DFT results

cubic AlCoMnTa [F-43m], (110) surface, non-spin-polarized by r2SCAN => E_vac − EF 4.6 eV
SrCa2CuZn2Si3 [Cmcm], (112) surface by LDA => E_vac − EF 3.7 eV
hexagonal GaSc2Te [P6_3/mmc], (0001) surface by r2SCAN => E_vac − EF 4.8 eV
orthorhombic Be2Ta3Si [Fddd], (101) surface by r2SCAN => E_vac − EF 4.7 eV
trigonal Ni2Mg3 [P-3m1], (0001) surface, non-spin-polarized by r2SCAN => E_vac − EF 3.2 eV
tetragonal Al2Rh3S [I4/mmm], (001) surface by r2SCAN => E_vac − EF 5.2 eV
tetragonal PbPd2Rh2Mg3 [P4/mmm], (111) surface by r2SCAN => E_vac − EF 4.1 eV
rhombohedral TaSe [R-3m], (0001) surface by r2SCAN+rVV10 => E_vac − EF 5.0 eV
tetragonal AlGa2Zr [I4/mmm], (112) surface by r2SCAN => E_vac − EF 3.9 eV
Mo2AlB2 [P4/mbm], (210) surface by r2SCAN => E_vac − EF 4.5 eV
CrTi2N3 [C2/m], (131) surface by r2SCAN => E_vac − EF 3.3 eV
orthorhombic GaBa [Cmcm], (010) surface by r2SCAN+rVV10 => E_vac − EF 2.2 eV
Li5Hf13N16 [P2/m], (001) surface by r2SCAN => E_vac − EF 2.8 eV
trigonal LaO [P-3m1], (0001) surface by r2SCAN => E_vac − EF 3.2 eV
orthorhombic Zr2Sc6KN9 [Cmmm], (010) surface by r2SCAN => E_vac − EF 2.3 eV
Zr2MoC3 [P63/mmc], (10-10) surface by r2SCAN => E_vac − EF 3.5 eV